First-principles data

At the DFT (PBEsol) level, a random distribution of Ca on the Al sublattice of Al2Ca in Fd-3m, no. 227 (5.9 per 100 lattice sites, or 9% of the Al sites) shows a typical nearest-neighbour Ca–Ca separation of 3.40 Å, a typical dNN(Ca→Al) of 3.25 Å and a typical nearest-neighbour Al–Al separation of 2.75 Å.
At the DFT (PBEsol) level, anti-site disordering in Al4Ca in I4/mmm, no. 139 (long-range order parameter 0.75, where 1 is ordered and 0 random) (remark: the lattice partly rebuilt itself on relaxing; a cell changed shape, which a film might not allow) shows a typical nearest-neighbour Ca–Ca separation of 3.73 Å, a typical dNN(Ca→Al) of 3.14 Å and a typical nearest-neighbour Al–Al separation of 2.62 Å.